## Cs4Au3 [I-43d]
DFT-r2SCAN results
Au quadrupolar coupling constant CQ (absolute value): 10.2 MHz
highest zero-field quadrupole resonance frequency of the Au nuclei: 5.09 MHz